Computed values

Q: What does r2SCAN+rVV10 give for a surface Ru atom (bonded to 9 Ru, and to O of the adsorbate; 1.2 Å below the adsorbate-free surface's top heavy atom) beside the adsorbed product of the step H2O → OH* + H* (H2O dissociates at a bond to H) on Ru(0001), with a quarter layer of O in hcp hollows (2×2) (coverage 0.99 per nm²) (remark: the product may have lower forms)?
A: The shortest Ru–Ru bond is 2.56 Å, the largest bond length d(Ru–Ru) is 2.74 Å and the substrate–adsorbate bond distance d(Ru–O) is 2.08 Å.